DFT results

According to r2SCAN, the complex formed by a fluorine atom occupying an oxygen lattice site and an aluminum atom occupying a silicon lattice site (FO–AlSi) in zircon (ZrSiO4) (charge-state-specific ground-state geometry) (remark: the supercell may bias an open shell's anisotropy; not checked against measurements) has a lowest principal value of the elastic dipole (positive if it expands the crystal) (charge -1, Fermi level at the valence band top) of 9.4 eV, a middle principal value of the elastic dipole (positive if it expands the crystal) (charge -1, Fermi level at the valence band top) of 12.1 eV and a highest principal value of the elastic dipole (positive if it expands the crystal) (charge -1, Fermi level at the valence band top) of 17.6 eV.
At the r2SCAN level, an unsupported (111) film with a thickness of 1.24 nm, made of TiSi2 [Fddd, #70] (a the shortest and c the longest lattice parameter, 20-atomic-layer film, Si-terminated top and bottom by a cut 0.28 Å above the next Si layer, Cl coverage of 4.4 atoms/nm² as an ordered layer on the top face) shows a relaxed interlayer spacing (layers 1 and 2 from the top) of 0.411 Å, a relaxed interlayer spacing (layers 2 and 3 from the top) of 0.682 Å and a relaxed interlayer spacing (layers 3 and 4 from the top) of 0.375 Å.
At the HSE06-D3(BJ)//r2SCAN+rVV10 level, the etch step (*N)2(*NH)Hf(NH2) + HCl(g) → (*N)2(*NH)HfCl + NH3(g) (HCl replacing NH2; Hf in place of the reacting Si atom; the site also has a dative bond to *NH) on β-Si3N4(0001) with 6.0 NH2 and 6.0 NH per nm² (1.50 nm² cell) (remark: not checked against measurements) shows a reaction energy (from the separated reactants to the separated products) of -1.48 eV, a reaction energy (from the separated reactants to the adsorbed products, before desorption) of -1.91 eV and a desorption energy of the gaseous product of 0.42 eV.
At the r2SCAN ΔSCF on r2SCAN+rVV10 geometries level, a C atom (bonded to 3 H and C) of intact adsorbed MeCHO on amorphous Si2N2O slab with 1.7 NH2/nm², 3.4 OH/nm² and 3.4 NH/nm² on its surface (adsorbate coverage of 0.85 per nm²) (remark: not checked against measurements; one small patch, and a learned potential made the glass; the surface is metastable, as it has a lower form; at best metastable, as a reacted form is lower) shows a core-level C 1s binding-energy shift (relative to C bonded to 3 H and C in gaseous MeCHO) of -1.28 eV, an initial-state part of the C 1s shift (relative to C bonded to 3 H and C in gaseous MeCHO) of -0.13 eV and a final-state (screening) part of the C 1s shift (relative to C bonded to 3 H and C in gaseous MeCHO) of -1.15 eV.
At the rev-vdW-DF2 level, *SiH3N(CH3)2 decomposition to *N(CH3)2 + *SiH3 over the Si-terminated (111) facet of NiSi2 already covered by 15.6 Ni adatoms per nm² (1.15 nm² surface supercell) (remark: this method missed its lab check on clean surfaces' barriers) shows an activation barrier from the adsorbed reactant of 1.17 eV and an energy of the transition state relative to the gas-phase reactant of -1.20 eV.
At the rev-vdW-DF2 level, CH3OH(ads) → CH3(ads) + OH(ads) on Mo(110) at an acac precoverage of 2.3 nm⁻² (1.75 nm² cell, acac: acetylacetonate) (remark: this method missed its lab check on clean surfaces' barriers; the layer rearranges into a lower form than its reference; the layer has a lower arrangement that the search missed; the barrier may be too low, as DFT didn't follow the whole path) shows a reverse activation barrier from the separately adsorbed products of 2.89 eV.
According to ωB97M-V//r2SCAN+rVV10, the reaction Mg* + THF(g) → Mg(THF)* at a top Mg atom (originally bonded to 5 F) on (110) surface of MgF2 (surface unit cell of 1.58 nm²) (remark: not checked against measurements) has a reaction energy of the ligand's uptake of -1.43 eV.
According to HSE06 on r2SCAN geometries, a Zn atom (bonded to 4 O at 1.97 to 2.10 Å) in amorphous InGaZnO_x (In/Ga/Zn molar ratio 4/1/1) (quenched sample no. 6, free of defects) (remark: such values missed their lab check; a learned potential made the glass) has a quadrupole coupling C_Q of ⁶⁷Zn of 20.3 MHz.
At the HSE06 ΔSCF level, a Ga atom (bonded to 5 O at 1.84 to 2.08 Å; 2.5 Å from the defect's centre; 5.7 Å into the amorphous InGa3Zn2O8 from the other interface) at an O vacancy with added 2 H (charge +4; 6.2 Å into the amorphous InGa3Zn2O8 from the interface) in a stack of a-HfO2/a-InGa3Zn2O8 stack (remark: atoms' shifts narrowly missed their lab check; one small model of the interface; includes a wider rearrangement of the stack; atoms move off their sites; the passivant doesn't stay bonded at the defect) shows a core-level Ga 2p binding-energy shift (relative to the same atom without the defect) of 0.62 eV.
According to r2SCAN + T-matrix and Boltzmann transport, Ca on C's site in C [Fd-3m] (charge +2, 2 unpaired electrons, no free-carrier scattering, 1e20 defects/cm³) (remark: this method missed its lab check on dopants that give free carriers; leaves out scattering by the defect's spin or reorientation; may not be converged in the phonon mesh; rough, as its spin state depends on the k-points) has a lattice thermal conductivity at 200 K of 650 W/(m K), a lattice thermal conductivity at 400 K of 422 W/(m K) and a lattice thermal conductivity at 600 K of 372 W/(m K).
According to HSE06 on r2SCAN geometries, an O atom (bonded to 3 In and 1 Zn; 2.77 Å from the defect) at interstitial H (charge -1; as H on metal; nearest metals In at 1.8 Å, In at 2.0 Å, Zn at 2.9 Å, Zn at 3.1 Å and In at 3.4 Å) in amorphous In-Zn oxide (In:Zn = 2:1) (remark: such values missed their lab check; a learned potential made the glass; usually not the lowest form at this charge) has a quadrupole coupling C_Q of ¹⁷O of 1.60 MHz.
According to r2SCAN, the (101) twin boundary in monoclinic HfO2 with Si substituted on a Hf site (substituting on the most compressed Hf site, charge 0, one solute atom per 0.82 nm²) (remark: not checked against measurements) has a segregation energy from a substitutional site in bulk HfO2 (negative if bound) of -0.61 eV.
According to r2SCAN, InAs (F-43m) with Ca on 1.56% of the In sites (2.8×10²⁰ cm⁻³) (periodic array of neutral dopants, at the undoped r2SCAN+rVV10 lattice, no spin-orbit coupling) (remark: not checked against measurements) has a band velocity relative to the undoped band's (corrected for the array's band folding, at the Fermi surface) of 0.90, a spectral weight kept by the unfolded band (at the Fermi surface) of 93 %, a share of the band on Ca (at the Fermi surface) of 1.4 % and a share of the band on the replaced atom before doping (at the Fermi surface) of 0.4 %.
At the r2SCAN+rVV10 level, the reaction Si-N + H2S → Si-SH + H-N of one molecule with one Si-N bond in non-crystalline SiOCN with 11 atom % H (represented by Si40O40N18C10H14) (at one 1.74 Å bond picked for a low transition state, with the attacked Si bonded to 1 O, 1 N and 2 C, and the leaving N to 1 H and 2 Si at angles of 113° and 121° to the bond) (remark: the glass is a bond-switching model; rough, as the saddle's unstable mode wasn't resolved; the attacked bond doesn't fully break) shows a zero-point correction to the transition-state energy (relative to the free gas and the empty glass) of 0.07 eV.
According to rev-vdW-DF2, the band of the Si-O stretch of O bonded to Hf and Si (mixed with the motion of the slab's own bonds; one mode per cell) at the reacting site after the step O-H* + HfCl4 → O-HfCl3* + HCl on a-SiO2 (4.1 OH/nm²) (1.5 nm² supercell) (remark: such values missed their lab check in r2SCAN+rVV10; one small patch, and a learned potential made the glass; the product may have lower forms) has a harmonic wavenumber of 1054 cm-1.
At the DD-RSH-CAM level, manganese at an interstitial site (Mn_{i}) in sphalerite ZnTe (remark: a lower state may be missing; this method missed its lab check) shows a highest stable charge of 2 e.